First-principles data

DD-PBE0 on HSE06 geometries run on beta-silicon nitride (space group P63/m), Ge_Si–P_Si center, defect charge 0, electron spin 1/2, point symmetry ~C1 (remark: this charge is never the stable one) finished: spin population summed over all Ge atoms = 0.37 electrons, spin population summed over all N atoms = 0.46 electrons, spin population summed over all P atoms = 0.05 electrons, spin population summed over all Si atoms = 0.12 electrons
r2SCAN on HSE06 geometries run on zinc-blende Si0.5Ge0.5, Pd_Si, ordered alloy, paramagnetic S = 1/2 centre, net charge +1, ~C3v (remark: sensitive to the k-mesh) finished: spin population summed over all Ge atoms = 0.54 electrons, spin population summed over all Pd atoms = 0.19 electrons, spin population summed over all Si atoms = 0.27 electrons
HSE run on monoclinic ZrO2 (space group P21/c), Ge on Zr's site next to Ge on Zr's site, charge -1, spin 1/2, about C1 symmetry (remark: this charge is never the stable one) finished: spin population summed over all Ge atoms = 0.49 electrons, spin population summed over all O atoms = 0.47 electrons, spin population summed over all Zr atoms = 0.04 electrons
DD-PBE0 on HSE06 geometries run on zircon-type hafnium silicate, Ge_Hf, defect charge +1, electron spin 1/2, point symmetry ~C1 finished: spin population summed over all Ge atoms = 0.00 electrons, spin population summed over all Hf atoms = -0.01 electrons, spin population summed over all O atoms = 1.03 electrons, spin population summed over all Si atoms = -0.01 electrons